Compound & Symmetry & System & Theory & Remark & Result \\
\hline
gas-phase reaction SiCl3CH2CHCH2 → SiCl3CHCHCH2 + H & - & - & a collision-limit estimate on r2SCAN-D4//PBE0-D3(BJ) with Lindemann falloff & not checked against measurements & log10 of an upper bound on the rate constant in s⁻¹ at 300 °C, in 100 Pa of N$_2$ -13.6 \\
reaction chain-C6* → CCCCC* + C* on Al/Ir-terminated IrAl(110) & - & chain-C6: a chain of bare carbon atoms & RPBE//rev-vdW-DF2 & - & intrinsic activation energy of the surface step, from the adsorbed reactant 2.02 eV \\
low-density a-InGaZnO$_4$ model with ρ = 5.53 g·cm⁻³ & - & O atom (bonded to 1 In and 2 Ga; 3.45 Å from the defect) at an O vacancy holding one H (charge +1; as H on metal; the missing O was bonded to 2 In, 1 Ga and 1 Zn; nearest metals Ga at 1.8 Å, In at 2.2 Å, In at 2.6 Å, Zn at 3.6 Å and Zn at 3.7 Å) & r2SCAN & such values missed their lab check; a learned potential made the glass; includes a lasting rearrangement of the glass & ¹⁷O NMR quadrupolar coupling parameter C_Q 4.57 MHz; quadrupole asymmetry parameter η 0.54 \\
gaseous Hf(OtBu)2 & - & name: bis(tert-butoxo)hafnium & ωB97X-D3(BJ) & - & stockholder (Hirshfeld) charge on Hf 0.37 e; Hirshfeld charge on each tert-butoxo ligand -0.18 e \\
o-HfO$_2$ & Pca2$_1$ & $\mathrm{Co_{i}}$ & r2SCAN & - & shortest Co–O separation, defect charge +3 1.86 Å; shortest Co–O separation, defect charge +1 1.93 Å; shortest Co–O separation, defect charge 0 1.92 Å; shortest Co–O separation, defect charge -1 1.85 Å \\
wurtzite-type GaN with yttrium substituted on 16.7% of the cation sites & - & (0001) film at 0% biaxial strain, one quasi-random Ga40Y8N48 cell & PBEsol & not checked against measurements & low-frequency dielectric constant for E ⊥ c, clamped cell 11.22; ε$_{zz}$ (static, z ∥ c) at constant strain 13.28 \\
MnCl⁻ + O dissociation channel of electron attachment to an isolated MnOCl molecule & - & - & CCSD(T)//ωB97X-D3(BJ) & not checked against measurements & thermochemical threshold at 0 K 2.54 eV \\
wurtzite GaN with La on 33.3% of the cation sites & - & (0001) film at +1% biaxial strain, one quasi-random Ga32La16N48 cell, single domain & r2SCAN & not checked against measurements & elastic tensor component C$_{11}$ 173 GPa; elastic tensor component C$_{12}$ 96 GPa; elastic tensor component C$_{13}$ 93 GPa; elastic tensor component C$_{33}$ 203 GPa; elastic tensor component C$_{44}$ 40 GPa \\